Compound	Symmetry	System	Functional	Result
scheelite hafnium germanate	-	under biaxial strain of +2.4% in the (001) plane, other dimensions fixed	DD-RSH-CAM+SOC	computed minimum direct band gap 7.152 eV
Rb2TeO3	P321	+0.75% biaxial strain in the (0001) plane	HISS	computed minimum direct band gap 5.514 eV; strain energy per atom 0.462 meV atom⁻¹; ⟨σ∥⟩ (tension positive) 0.427 GPa
AlScO3	P21/m	-	RS-DDH	computed minimum direct band gap 7.296 eV
AuNCO	P21/m	-	rev-vdW-DF2	computed minimum direct band gap 2.580 eV
Na4AuI2Cl	P2/m	-	DFT-HSE06	computed minimum direct band gap 3.067 eV
cubic double perovskite strontium aluminum niobate	-	-	HSEsol	computed minimum direct band gap 4.535 eV
CdAl4Sb4Se	R3m	-	DFT-r2SCAN	computed minimum direct band gap 1.222 eV
LiHgBiF6	P3	[0001] axis strained uniaxially by +1%	vdW-DF-cx	computed minimum direct band gap 3.810 eV